DFT results

Task: estimate the r2SCAN result for the (133) face of BaMg$_{10}$Ag$_{2}$ [Fmmm, no. 69].
Answer: surface formation energy 0.78 J m⁻²

Task: estimate the r2SCAN result for the (110) face of ZnIn$_{2}$SiN$_{4}$ [I$\bar{4}$2m, no. 121].
Answer: surface formation energy 1.84 J m⁻²

Q: What does r2SCAN give for the (101) face of Fe$_{5}$Pt [Cmmm, no. 65]?
A: The surface formation energy is 2.48 J m⁻².

Task: estimate the r²SCAN+rVV10 result for the (100) face of CCl$_{2}$F$_{2}$ [Fdd2, no. 43].
Answer: surface formation energy 0.10 J m⁻²

Q: What does r2SCAN give for the (20$\bar{3}$) face of Sr$_{4}$V$_{4}$O$_{11}$ [C2, no. 5]?
A: The surface formation energy is 1.16 J m⁻².

Task: estimate the r2SCAN result for the (100) surface of ScZr3N4 [Pm-3m].
Answer: surface formation energy 1.54 J m⁻²

Task: estimate the PBEsol result for the (0001) surface of LaPd5 [P6/mmm].
Answer: surface formation energy 1.64 J m⁻²

Task: estimate the r2SCAN result for the (10$\bar{1}$2) face of T2-MgAl$_{2}$C$_{2}$.
Answer: surface formation energy 1.75 J m⁻²

Q: What does r²SCAN+rVV10 give for the (11$\bar{2}$0) face of SnGe$_{3}$Te$_{4}$ [R3m, no. 160]?
A: The surface formation energy is 0.42 J m⁻².

Task: estimate the r²SCAN+rVV10 result for the (114) surface of Pd5HgZn2 [I4/mmm].
Answer: surface formation energy 1.61 J m⁻²

Q: What does r²SCAN+rVV10 give for the (10$\bar{1}$3) face of Ge$_{2}$Te$_{3}$ [P$\bar{3}$1m, no. 162]?
A: The surface formation energy is 0.26 J m⁻².

Task: estimate the r2SCAN result for the (12$\bar{3}$2) face of Li$_{2}$Sr$_{2}$Mg$_{15}$ [R$\bar{3}$m, no. 166].
Answer: surface formation energy 0.73 J m⁻²

Task: estimate the LDA result for the (11$\bar{2}$0) face of Co$_{2}$Ga$_{3}$ [P$\bar{3}$m1, no. 164] (nonmagnetic calculation).
Answer: surface formation energy 1.77 J m⁻²

Q: What does r2SCAN give for the (20$\bar{2}$1) face of ScRu$_{6}$P$_{4}$ [P$\bar{6}$m2, no. 187]?
A: The surface formation energy is 2.01 J m⁻².

Task: estimate the r2SCAN result for the (10$\bar{1}$) face of La$_{4}$Ti$_{5}$Te$_{3}$O$_{24}$ [P1, no. 1] (remark: may be polar).
Answer: surface formation energy 0.82 J m⁻²

Q: What does r²SCAN+rVV10 give for the (010) face of Ba$_{4}$N$_{2}$Cl$_{5}$ [Immm, no. 71]?
A: The surface formation energy is 0.38 J m⁻².

Task: estimate the r2SCAN result for the (111) surface of Co5Ir2 [C2/m].
Answer: surface formation energy 2.40 J m⁻²

Task: estimate the r²SCAN+rVV10 result for the (110) face of SmIO$_{5}$ [C2/c, no. 15] (remark: may be polar).
Answer: surface formation energy 1.09 J m⁻²

Task: estimate the r²SCAN+rVV10 result for the (110) face of GaSb-I.
Answer: surface formation energy 0.69 J m⁻²

Q: What does r²SCAN+rVV10 give for the (111) face of SnTe$_{5}$ [P2/m, no. 10]?
A: The surface formation energy is 0.36 J m⁻².

Task: estimate the r2SCAN result for the (10-11) surface of Mn3Co4Ge [R-3m].
Answer: surface formation energy 2.35 J m⁻²

Task: estimate the r²SCAN+rVV10 result for the (110) face of YBiTe [P4/nmm, no. 129].
Answer: surface formation energy 0.67 J m⁻²

Task: estimate the r2SCAN result for the (001) face of Ga$_{4}$SnSb$_{2}$Te [I$\bar{4}$2m, no. 121].
Answer: surface formation energy 0.67 J m⁻²

Q: What does r2SCAN give for the (100) face of Rb$_{2}$AlF$_{5}$ [P4/mmm, no. 123]?
A: The surface formation energy is 0.28 J m⁻².

Task: estimate the r2SCAN result for the (001) face of Pd$_{5}$ZnP [P4/mmm, no. 123].
Answer: surface formation energy 1.43 J m⁻²

Task: estimate the r²SCAN+rVV10 result for the (310) surface of In3GaTe4 [I-42m].
Answer: surface formation energy 0.30 J m⁻²

Q: What does r2SCAN give for the (210) surface of AgCdSeF [Pmma] (remark: perhaps lowered by a distortion)?
A: The surface formation energy is 0.09 J m⁻².

Task: estimate the r2SCAN result for the (001) surface of AgCu2AsS4 [I-42m].
Answer: surface formation energy 0.37 J m⁻²

Task: estimate the r2SCAN result for the (10$\bar{1}$0) face of Ca$_{2}$RuGa$_{3}$ [P6$_{3}$/mmc, no. 194].
Answer: surface formation energy 0.87 J m⁻²

Q: What does r²SCAN+rVV10 give for the (20$\bar{2}$1) face of Cd(OH)Cl [P6$_{3}$mc, no. 186]?
A: The surface formation energy is 0.56 J m⁻².

Q: What does r2SCAN give for the (11$\bar{1}$) face of CuPdF$_{4}$ [C2/m, no. 12]?
A: The surface formation energy is 0.59 J m⁻².

Task: estimate the r2SCAN result for the (100) face of Ti$_{4}$Ge$_{3}$Si [P2$_{1}$/m, no. 11].
Answer: surface formation energy 1.49 J m⁻²